DFT results

LaH2I (space group R-3m), sheet, 1 layer by SevenNet-0+D3(BJ) (machine-learned potential) → cleavage energy 0.23 J/m^2
LaCuSe2 (space group P21/c) by PBEsol → calculated widest band gap in the vicinity of the Fermi level 0.795 eV, calculated HOMO-LUMO gap 0.795 eV
K2NaGaI4 (space group P2/m), neutral I vacancy (next to 2 Ga, 3 K and 1 Na), 32-atom cell by PBEsol → net spin magnetization integrated over the cell 1 μ_B, maximum site-projected spin moment 0.173 μ_B
In6GaP3As4 (space group R3m) by MACE-MPA-0+D3(BJ) (machine-learned potential) → arithmetic mean of the Voigt and Reuss shear moduli 23.96 GPa, Young's modulus E in the Hill approximation 63.94 GPa, elastic stiffness c11 104.3 GPa, elastic stiffness c12 48.20 GPa, elastic stiffness c13 39.88 GPa, elastic stiffness c33 114.0 GPa
PtGeSb(001) surface (space group P21/c), 5.8 Å film by HSE06 (remark: doubtful: it includes the strain energy of another functional's geometry) → surface energy per unit area 0.75 J/m^2
Ta3Ni (space group Pm-3n) by v2-sregTM → mean density of states in a window of roughly ±0.4 eV centred on EF 1.024 states/eV per atom
ZrTiAg, (100) film, about 9 Å thick by HSE06 → E_vac − EF 3.35 eV
Au2In2BiSb (space group P-4m2), point defect Sn_In (site 1 of 2), 12.5% Sn by vdW-DF3-opt2 → mean density of states in a window of roughly ±0.4 eV centred on EF 0.422 states/eV per atom